ordered ZrAuGa0.5Al0.5 (space group P-6m2); DFT-PBEsol; density of states within about 0.2 eV of the Fermi level: 0.762 states/eV per atom; shear modulus (Hill average): 59.00 GPa; Young's modulus (Hill average): 154.8 GPa; elastic constant C11: 263.1 GPa; elastic constant C12: 99.24 GPa; elastic constant C13: 106.3 GPa
Au2MgCa (space group P4/mmm), under +1.2% shear between [100] and [001]; DFT-PBEsol; density of states within about 0.2 eV of the Fermi level: 0.399 states/eV per atom; mean Fermi velocity: 8.256 10⁵ m/s; energy relative to the unstrained cell: 0.257 meV/atom; shear stress: 0.351 GPa
Mo3Ti (space group Immm); r²SCAN+D3(BJ)-ATM; density of states within about 0.2 eV of the Fermi level: 0.615 states/eV per atom; mean Fermi velocity: 5.213 10⁵ m/s; Drude plasma energy (mean over directions): 6.263 eV; resistivity times mean free path, ρλ (mean over directions): 8.464 10⁻¹⁶ Ω m²
In3Co2Zr3 (space group P-62m); hybrid DFT (HSE06); density of states within about 0.2 eV of the Fermi level: 0.307 states/eV per atom
FeP2 (iron diphosphide) (space group I4/mcm); TM; density of states within about 0.2 eV of the Fermi level: 0.474 states/eV per atom
GaZnPdCa (space group R3m); r²SCAN+SOC; density of states within about 0.2 eV of the Fermi level: 0.468 states/eV per atom; mean Fermi velocity: 6.373 10⁵ m/s
Sc3GeSe2 (space group Immm); DFT (LDA); density of states within about 0.2 eV of the Fermi level: 0.328 states/eV per atom; shear modulus (Hill average): 60.72 GPa; Young's modulus (Hill average): 149.6 GPa; Poisson's ratio (Hill average): 0.232; longitudinal speed of sound in a polycrystal: 5.759 km/s; transverse speed of sound in a polycrystal: 3.403 km/s
AlCa2N4 (space group I4/mmm); DFT (r2SCAN); density of states within about 0.2 eV of the Fermi level: 0.818 states/eV per atom